gas-phase reaction ZrCl(OMe)3 → Zr(OMe)3 + Cl by r2SCAN-D4//PBE0-D3(BJ) (remark: not checked against measurements) => bond dissociation enthalpy at 298 K 501.3 kJ/mol
polar orthorhombic (Pca21) Hf0.5Zr0.5O2 with Sr on 3.12% of the cation sites and compensating vacancies on 1.56% of the O sites, zero stress, single Zr16Hf15SrO63 SQS, single domain, axis 1 ∥ long axis, axis 3 ∥ P (fluorite reference) by r²SCAN (remark: not checked against measurements) => elastic constant C44 87 GPa, elastic constant C55 80 GPa, elastic constant C66 115 GPa
bare buckled-dimer Si(100)-p(2×2) surface, band of the C-H stretch of CH3 bonded to N (one mode per cell) at the reacting site after the step Hf(NEtMe)4 → Hf(NEtMe)3* + NEtMe*, cell area 1.2 nm² by r2SCAN+rVV10 (remark: the product may have lower forms) => mean length of the stretching bonds 1.099 Å, Cartesian force constant between the bond's two atoms (along the bond) 27.8 eV/Å²
β-Si3N4(0001) with 6.0 NH2 and 6.0 NH per nm², Hf atom (in BCl2H5HfN3; bonded to 3 N, and to 4 N of the surface) of the adsorbed product of the step Hf-N-H* + BCl3 → Hf-N-BCl2* + HCl (earlier: HfCl4 binds at N-H and loses Cl as HCl, then NH3 replaces the grafted group's Cl with NH2, releasing HCl (three times)), coverage 0.67 per nm² by r2SCAN+rVV10 (remark: the product may have lower forms) => shortest bond length Hf-N 2.02 Å, longest bond length Hf-N 2.35 Å, shortest bond length Hf-N (to the surface) 2.16 Å, longest bond length Hf-N (to the surface) 2.61 Å, height above the adsorbate-free surface's top heavy atom 0.6 Å
α-Al2O3 [R-3c], vacancy of Al next to a vacancy of O, charge -1, atom: Al with 5 O at 1.74 to 2.04 Å, 2.1 Å from the defect by r2SCAN ΔSCF (remark: such values missed their lab check, which had only other elements) => core-level Al 2p binding-energy shift (relative to the perfect crystal) -0.17 eV, initial-state part of the Al 2p shift (relative to the perfect crystal) -0.23 eV, final-state (screening) part of the Al 2p shift (relative to the perfect crystal) 0.06 eV
the gas-phase reaction Hf(NMe2)3(NSi2H6) → Hf(NMe2)3 + NSi2H6, NSi2H6: disilylamido by ωB97M(2)//PBE0-D3(BJ) (remark: not checked against measurements) => bond dissociation enthalpy at 298 K 502.1 kJ/mol
reaction GaF(NH2)(g) + e⁻ → Ga(NH2)⁺(g) + F⁻(g) + e⁻ by PBE0-D3(BJ)//ωB97X-D3(BJ) (remark: not checked against measurements) => thermochemical threshold energy at 0 K 8.70 eV
the Σ21 (111) twist grain boundary in fcc Rh by GGA-PBEsol (remark: the same calculation in r2SCAN missed its lab check) => grain boundary energy 0.740 J/m²
α-quartz SiO2 [P3221], Zr on Si's site next to a vacancy of O, charge -1, spin 1/2, about C1 symmetry by PBEsol on HSE06 geometries => net spin on all the O atoms 0.26 electrons, net spin on all the Si atoms 0.15 electrons, net spin on all the Zr atoms 0.58 electrons
CH2CHC/Mo(110) adsorption system by RPBE//rev-vdW-DF2 (remark: the same calculation in rev-vdW-DF2 missed its lab check) => formation energy (against CH4(g) and H2(g)) 3.00 eV
amorphous InGaZnO_x (In/Ga/Zn molar ratio 4/1/1), In atom (neighbours O at 2.10, 2.11, 2.13, 2.16 and 2.19 Å; nearest metal Zn at 3.06 Å; 2.42 Å from the defect) at an O vacancy (charge +2; the missing O was bonded to 3 In and 1 Zn; nearest metals In at 2.4 Å, In at 2.6 Å, Zn at 2.6 Å, In at 2.7 Å and In at 3.3 Å) by r²SCAN (remark: such values missed their lab check, which had only other elements; a learned potential made the glass; the sign means little, as η is near 1) => quadrupole coupling C_Q of ¹¹⁵In 227 MHz, field-gradient asymmetry η 0.90
amorphous In-Ga oxide (In:Ga = 2:1), O atom (of a hydroxyl; neighbours Ga at 1.95 Å (which has 5 O), Ga at 2.03 Å (6 O), In at 2.32 Å (5 O); H at 0.994 Å; 0.99 Å from the defect) at interstitial H (charge +1; as a hydroxyl; nearest metals Ga at 2.5 Å, Ga at 2.6 Å, Ga at 2.6 Å, In at 2.8 Å and In at 2.9 Å) by HSE06 on r2SCAN geometries (remark: such values missed their lab check; a learned potential made the glass) => quadrupole coupling C_Q of ¹⁷O -5.15 MHz, field-gradient asymmetry η 0.81
dissociation of gaseous AsH2I⁺ into AsH2 and I⁺ by ωB97M-V//ωB97X-D3(BJ) (remark: not checked against measurements; the ion may have a lower form) => dissociation energy at 0 K 2.96 eV
gas-phase dissociative ionization e⁻ + Bi(vinyl)2 → Bi(vinyl)⁺ + C2H3 + 2 e⁻ by B2GP-PLYP-D3(BJ)//ωB97X-D3(BJ) (remark: not checked against measurements) => thermochemical threshold energy at 0 K 9.58 eV
elementary step C2H4* + * → CH2CH* + H* on Ir(111) by harmonic transition-state theory on RPBE//rev-vdW-DF2 => log10 of the forward rate constant in s⁻¹ (200 °C) 9.7, log10 of the forward rate constant in s⁻¹ (300 °C) 10.2, log10 of the forward rate constant in s⁻¹ (400 °C) 10.5, log10 of the backward rate constant in s⁻¹ (300 °C, per site at unit coverages) 8.8, log10 of the reaction probability per collision from the gas (300 °C) -1.8
reaction Ti(CH3NCH2)(N(CH3)2)3* → Ti(N(CH3)2)3* + CH3NCH2* on Al-terminated γ-TiAl(110) by rev-vdW-DF2 (remark: this method puts whole depositions too far uphill) => reaction energy (each species adsorbed separately) -0.84 eV
single Na atom inserted into an amorphous SiCN:H network with 21 at.% H, EF = E_CBM − Eg/2 by DD-PBE0 on r2SCAN geometries (remark: not checked against measurements; the glass is a bond-switching model; the cell was lower at charge 0, which isn't counted; the guest binds to a flaw of the glass in some cells) => most stable charge state 1 e
hydroxylated m-ZrO2(-111) slab carrying 4.5 bridging OH per nm², reaction O-H* + HfCpCl3 → O-Hf(C5H5)Cl2* + HCl (HfCpCl3 = trichloro(cyclopentadienyl)hafnium), 1.33 nm² supercell by ωB97M-V//r2SCAN+rVV10 (remark: not checked against measurements) => reaction energy (from the separated reactants to the separated products) -1.85 eV
amorphous InGaZnO_x (In/Ga/Zn molar ratio 1/1/2), O atom (bonded to 1 In, 1 Ga and 1 Zn; 2.81 Å from the defect) at interstitial H (charge +1; as a hydroxyl; nearest metals Zn at 2.5 Å, Zn at 2.6 Å, In at 2.8 Å, Zn at 2.8 Å and Zn at 2.9 Å) by LAK on r2SCAN geometries (remark: such values missed their lab check; a learned potential made the glass) => quadrupole coupling C_Q of ¹⁷O 5.72 MHz
Mo3Al [Pm-3n], Ti(Al) defect by PBEsol + defect scattering theory (remark: not checked against measurements) => residual resistivity in the dilute limit 14.7 μΩ cm per at.%
gas-phase dissociative electron attachment e⁻ + nPr → C2H4 + CH3⁻, parent molecule: propyl radical by CCSD(T)//ωB97X-D3(BJ) (remark: not checked against measurements) => thermochemical threshold energy at 0 K 0.89 eV
amorphous HfO2/amorphous Al2O3 heterostructure, model's 14 Hf atoms bonded to six O in the amorphous HfO2 in a stack by PBEsol on HSE06 geometries (remark: atoms' shifts narrowly missed their lab check; one small model of the interface; the frozen core made Hf's shifts 21% too large in test molecules) => mean initial-state Hf 4f binding-energy shift (relative to the mean line inside the amorphous HfO2) -0.04 eV, lowest initial-state Hf 4f binding-energy shift (relative to the mean line inside the amorphous HfO2) -0.37 eV, highest initial-state Hf 4f binding-energy shift (relative to the mean line inside the amorphous HfO2) 0.20 eV
amorphous InGaZnO_x (In/Ga/Zn molar ratio 2/1/3), In atom (bonded to 5 O; to 6 O without the defect; 3.70 Å from the defect) at interstitial H (charge +1; as a hydroxyl; nearest metals Zn at 2.3 Å, Zn at 2.4 Å, Ga at 2.5 Å, In at 2.9 Å and In at 2.9 Å) by r²SCAN (remark: not checked against measurements; a learned potential made the glass; without the cell's charged background, about 0.2 eV higher per unit of positive charge; with the core hole its sign may differ) => initial-state In 1s binding-energy shift (relative to its element's mean in the defect-free film) 0.16 eV, initial-state In 1s binding-energy shift (relative to the same atom without the defect) 0.09 eV
Cl2 on the Ge(100)-(2×1):Cl surface, one Cl on every dimer atom, coverage 0.78 per nm², reacted: split into 2 × Cl (on Ge), 1 Cl-Cl bond opened by RPBE-D3//r2SCAN+rVV10 (remark: not checked against measurements; other products may be lower) => reactive adsorption energy from the gas (negative if exothermic) -1.22 eV